| compound | space group | method | largest screened d-shell local moment in the paramagnetic phase [μ_B] | maximum instantaneous local moment of a d shell [μ_B] |
|---|---|---|---|---|
| V3S4 | P6_3/m | PBEsol+DMFT | 0.406 | 1.868 |
| cubic BaNbO3 | - | PBEsol+DMFT | 0.209 | 1.489 |